Computed values

According to r²SCAN molecular dynamics, the recoil ejection of As from the surface of adsorbate-free In0.5Ga0.5As(110) (kick 25° from the outward normal at a random open azimuth to the As atom, which has 2 As-In and 1 As-Ga bonds to the surface and is outermost, 1.46 nm² cell at 0 K, one trajectory after a recoil of 7.719 eV) has an E_kin,⊥ of the As atom at 13.31 fs of 5.61 eV, an E_kin,⊥ of the As atom at 26.93 fs of 4.17 eV, an E_kin,⊥ of the As atom at 46.17 fs of 2.54 eV, an E_kin,⊥ of the As atom at 65.87 fs of 1.93 eV, an E_kin,⊥ of the As atom at 91.4 fs of 1.37 eV and an E_kin,⊥ of the As atom at 119.95 fs of 0.93 eV.